First-principles data

Task: estimate the r²SCAN+rVV10 result for CoCp2 adsorbed on bare Pt(111) (coverage 0.94 per nm², intact) (remark: the program warned about an electronic state; at best metastable, as a reacted form is lower in r2SCAN+rVV10).
Answer: shortest bond from adsorbate C to surface Pt 2.32 Å, largest change in Co-C bond length on adsorption 0.156 Å and largest change in C-C bond length on adsorption 0.027 Å